When Ru6CoCu (Pm-3) is calculated with GAM, the theoretical bandgap energy is 0.00 eV.
We ran r²SCAN+D4 on C$_4$H$_4$N$_8$O$_2$ (P2$_1$/c, #14) (at a pressure of 3 GPa) and found that its theoretical bandgap energy is 2.28 eV.